compound, space group, system, theory, result, experimental value
Sr₃NCl₃, No. 221, -, PBEsol, lowest optical phonon frequency at Γ (imaginary shown as negative) -119.6 cm⁻¹; n_e − n_o 0.000, -
WMoS4, -, "sheet, +1% uniaxial strain in its plane, at right angles to a shortest lattice vector", Stillinger-Weber (force field), lowest optical phonon frequency at Γ (imaginary shown as negative) 140.8 cm⁻¹, -
HfSc₂BaO₆, No. 123, -, MACE-MPA-0 (machine-learned potential), lowest optical phonon frequency at Γ (imaginary shown as negative) -252.0 cm⁻¹, -
ordered TiPtSi₀.₅Ge₀.₅, No. 115, uniaxial strain ∥ [100]: -3.6%, PBEsol, lowest optical phonon frequency at Γ (imaginary shown as negative) 111.7 cm⁻¹, -
Al₂BiLaO₆, No. 123, -, PET-OMat-S (machine-learned potential), lowest optical phonon frequency at Γ (imaginary shown as negative) -132.7 cm⁻¹, -
Sc3Y2N5, I4/mmm, -, PET-OMAD-S (machine-learned potential), lowest optical phonon frequency at Γ (imaginary shown as negative) 126.4 cm⁻¹, -
cuprite Cu₂O, -, -, PBEsol, lowest optical phonon frequency at Γ (imaginary shown as negative) 65.73 cm⁻¹, -
B1 InAs, -, under biaxial strain of -0.8% in the (111) plane, LDA, lowest optical phonon frequency at Γ (imaginary shown as negative) 129.6 cm⁻¹, -
ordered In₀.₅Ga₀.₅P₀.₅As₀.₅, No. 156, under biaxial strain of -0.8% in the (0001) plane, GFN1-xTB (tight binding), lowest optical phonon frequency at Γ (imaginary shown as negative) 37.37 cm⁻¹, -
WHfIn₂O₇, No. 8, -, PET-OMat-S (machine-learned potential), lowest optical phonon frequency at Γ (imaginary shown as negative) 61.39 cm⁻¹, -
Nb2CN, Pmm2, +1% biaxial strain in the (100) plane, PBE, lowest optical phonon frequency at Γ (imaginary shown as negative) 176.9 cm⁻¹, -
LaAlO3, I4/mcm, -, PBEsol, "lowest optical phonon frequency at Γ (imaginary shown as negative) -27.00 cm⁻¹; orientationally averaged electronic relative permittivity ε_r,∞ 4.761; long-wavelength index of refraction (isotropic average) 2.182; n_e − n_o 0.034", "LaAlO3 (phase not stated): electronic permittivity = 4, refractive index = 4.98 (at 299792 nm, at 1 THz)"
GaBNAs, No. 187, uniaxial strain ∥ [112̄0]: +1%, PBE+D3(BJ), lowest optical phonon frequency at Γ (imaginary shown as negative) 20.31 cm⁻¹, -
WO₃, No. 113, uniaxial strain ∥ [110]: +1.5%, r²SCAN, lowest optical phonon frequency at Γ (imaginary shown as negative) -31.82 cm⁻¹, -
ReSSe, No. 160, -, optB88-vdW, lowest optical phonon frequency at Γ (imaginary shown as negative) 159.7 cm⁻¹, -
MoN, P63/mmc, "-2.4% biaxial strain in the (0001) plane, other dimensions held", PET-OMAD-S (machine-learned potential), lowest optical phonon frequency at Γ (imaginary shown as negative) 130.1 cm⁻¹, -
Co3Ni3PdZn, P4mm, -, MACE-MPA-0 (machine-learned potential), lowest optical phonon frequency at Γ (imaginary shown as negative) 74.44 cm⁻¹, -
ordered Cd₀.₂₅Zn₀.₂₅Hg₀.₅Te, No. 111, uniaxial strain ∥ [001]: +1%, LDA, lowest optical phonon frequency at Γ (imaginary shown as negative) 20.59 cm⁻¹, -
SrLaGaO4, I4mm, -1.5% biaxial strain in the (100) plane, PBEsol, "lowest optical phonon frequency at Γ (imaginary shown as negative) 96.06 cm⁻¹; orientationally averaged electronic relative permittivity ε_r,∞ 4.482", "unstrained SrLaGaO4 (tetragonal, I4/mmm): electronic permittivity = 4.02 (along c, infrared reflectance)"
TiSn3S8, R-3m, on the lattice of HfSn3S8, MACE-MPA-0 (machine-learned potential), lowest optical phonon frequency at Γ (imaginary shown as negative) 48.48 cm⁻¹, -
Zr2CN, P4/mmm, -1.5% uniaxial strain along [001], MACE-MPA-0 (machine-learned potential), lowest optical phonon frequency at Γ (imaginary shown as negative) 179.4 cm⁻¹, -
cubic perovskite TiBaO₃, -, uniaxial strain ∥ [110]: +1%, rigid-ion Morse (force field), lowest optical phonon frequency at Γ (imaginary shown as negative) 187.5 cm⁻¹, -
wurtzite AlN, P63mc, on the lattice of WN, PBEsol, lowest optical phonon frequency at Γ (imaginary shown as negative) 121.1 cm⁻¹, -
Ge₂CO₂, No. 119, under biaxial strain of -0.5% in the (001) plane, PBE+D3, lowest optical phonon frequency at Γ (imaginary shown as negative) 166.2 cm⁻¹, -